Q: What does HSE06 give for V_Ge near the SiO2/Si0.75Ge0.25(110) interface with Si0.75Ge0.25 coherently strained to Si (8.7 Å into the Si0.75Ge0.25 from interface 1, at a site bonded to 2 Ge + 2 Si) (remark: one site in one model; this method missed its lab check)?
A: The vertical level above valence band of Si0.75Ge0.25 (charge -1 to -2) is 1.01 eV, the relaxation energy after the vertical transition (charge -1 to -2) is 0.17 eV, the vertical level above valence band of Si0.75Ge0.25 (charge -2 to -1) is 0.56 eV, the relaxation energy after the vertical transition (charge -2 to -1) is 0.28 eV and the mass-weighted displacement ΔQ between the charge states (-1/-2) is 5.5 amu^½ Å.